DFT results

When Mg2Al2Te2Se3 in P-3m1 is calculated with r²SCAN+SOC, the intrinsic Seebeck coefficient along the a axis at 900 K is -852 uV/K and the Seebeck tensor component S_cc at 900 K without doping is -1074 uV/K.
When Cd4HgTe5 in R3m is calculated with r²SCAN+SOC (remark: The undoped crystal's own electrons and holes change the coefficient by 10 μV/K or more up to 10¹⁸ per cm³ at 600 K and up to 10¹⁹ at 900 K, and the second set's often at heavier doping and lower temperature too. Those values, of which some even have their sign reversed, hang on the gap, and on giving electrons and holes the same relaxation time. r2SCAN usually makes a gap too narrow. HSE06 gives these bands a gap of 0.75 eV), the Seebeck tensor component S_cc at room temperature without doping is -673 uV/K, the Seebeck tensor component S_cc at 600 K without doping is -325 uV/K and the Seebeck tensor component S_cc at 900 K without doping is -210 uV/K.